According to HISS, Bi$_2$Sc$_4$AsTe (#65) has a density of states N(E) averaged over approximately E$_F$ ± 0.2 eV of 0.298 states/eV per atom. According to DFT (LDA), WTi$_2$ (#139) (+3% biaxial strain in the (001) plane) has a density of states N(E) averaged over approximately E$_F$ ± 0.2 eV of 1.817 states/eV per atom and an average Fermi velocity of 2.425 10⁵ m/s. At the hybrid DFT (HSE06) level, BaMgIn3 (I-4m2) shows a density of states N(E) averaged over approximately E$_F$ ± 0.2 eV of 0.270 states/eV per atom. At the DFT (r2SCAN) level, Nb5Ru3 (P4/mmm) shows a density of states N(E) averaged over approximately E$_F$ ± 0.2 eV of 1.101 states/eV per atom. According to BEEF-vdW, La$_2$Ag$_2$ON$_3$ (#6) has a density of states N(E) averaged over approximately E$_F$ ± 0.2 eV of 0.573 states/eV per atom. At the hybrid DFT (HSE06) level, Pt7Ag (Fm-3m) (remark: doubtful) shows a density of states N(E) averaged over approximately E$_F$ ± 0.2 eV of 0.836 states/eV per atom. At the hybrid DFT (HSE06) level, Mo3Cu2Al3 (P3m1) (on the lattice of Ta3Cu2Al3) shows a density of states N(E) averaged over approximately E$_F$ ± 0.2 eV of 0.443 states/eV per atom. At the rev-vdW-DF2 level, Al$_2$Co$_3$Mo$_3$ (#155) (at 4 GPa) shows a density of states N(E) averaged over approximately E$_F$ ± 0.2 eV of 0.876 states/eV per atom. According to HISS, Au$_4$BC (#123) has a density of states N(E) averaged over approximately E$_F$ ± 0.2 eV of 0.400 states/eV per atom. According to DFT (LDA), LaPd2In (R-3m) has a density of states N(E) averaged over approximately E$_F$ ± 0.2 eV of 0.519 states/eV per atom and an average Fermi velocity of 5.633 10⁵ m/s. According to TASK, Mn$_2$P (#129) (remark: not the ground state) has a density of states N(E) averaged over approximately E$_F$ ± 0.2 eV of 0.589 states/eV per atom, a DOS spin polarization near E$_F$ of -1.49 % and a maximum local spin moment of 3.629 μ_B. As measured, Mn2P (hexagonal, P-62m) has an ordered moment of 1.68 μB (for Mn, 4.2 K, Mn II site). According to r2SCAN+SOC, HfGe (#225) has a density of states N(E) averaged over approximately E$_F$ ± 0.2 eV of 0.212 states/eV per atom, an average Fermi velocity of 4.774 10⁵ m/s, a ħω_p (directional average) of 2.546 eV and a bulk resistivity × MFP, directional mean of 40.96 10⁻¹⁶ Ω m². At the TASK level, Sn$_2$CuAu$_2$Co (#71) (remark: not the ground state; doubtful: the run may have ended in a false, metastable or unconverged electronic or spin state) shows a density of states N(E) averaged over approximately E$_F$ ± 0.2 eV of 0.550 states/eV per atom, a DOS spin polarization near E$_F$ of -51.86 % and a maximum local spin moment of 1.669 μ_B. According to BEEF-vdW, CuAl2-type NiTa$_2$ (-3% biaxial strain in the (001) plane) has a density of states N(E) averaged over approximately E$_F$ ± 0.2 eV of 1.120 states/eV per atom, an E$_{strain}$ of 38.74 meV per atom and a mean in-plane stress σ$_∥$ (positive = tensile) of -12.91 GPa. According to MVS, NbFeF$_6$ (#225) (-1% biaxial strain in the (001) plane) has a density of states N(E) averaged over approximately E$_F$ ± 0.2 eV of 0.588 states/eV per atom, a DOS spin polarization near E$_F$ of -100 % and a maximum local spin moment of 3.807 μ_B. According to r2SCAN+rVV10, NbTi2 (Fd-3m) has a density of states N(E) averaged over approximately E$_F$ ± 0.2 eV of 1.295 states/eV per atom, a DOS spin polarization near E$_F$ of -2.27 % and a maximum local spin moment of 0.794 μ_B. According to vdW-DF-cx, cubic Nb₆VPt intermetallic (#200) has a density of states N(E) averaged over approximately E$_F$ ± 0.2 eV of 1.345 states/eV per atom. According to LAK, Al$_2$CuAg (#186) has a density of states N(E) averaged over approximately E$_F$ ± 0.2 eV of 0.207 states/eV per atom. At the vdW-DF3-opt1 level, WPd2Ag (P4/mmm) shows a density of states N(E) averaged over approximately E$_F$ ± 0.2 eV of 0.496 states/eV per atom and an average Fermi velocity of 5.874 10⁵ m/s. At the hybrid DFT (HSE06) level, Pt$_5$W (#189) (+3% uniaxial strain along [1-100]) shows a density of states N(E) averaged over approximately E$_F$ ± 0.2 eV of 0.780 states/eV per atom, an E$_{strain}$ of 9.062 meV per atom and a uniaxial normal stress (compression negative) of 5.718 GPa. At the rev-vdW-DF2 level, InPd$_3$ (#221) shows a density of states N(E) averaged over approximately E$_F$ ± 0.2 eV of 0.853 states/eV per atom. According to r2SCAN-L, InAg$_2$Ca (#225) (at 3 GPa) has a density of states N(E) averaged over approximately E$_F$ ± 0.2 eV of 0.432 states/eV per atom and an average Fermi velocity of 8.016 10⁵ m/s. According to DFT (r2SCAN), Cu$_3$Nb (#129) (on the lattice of NbAu3) has a density of states N(E) averaged over approximately E$_F$ ± 0.2 eV of 0.686 states/eV per atom. According to optPBE-vdW, Pd4Si (Cmmm) has a density of states N(E) averaged over approximately E$_F$ ± 0.2 eV of 0.436 states/eV per atom.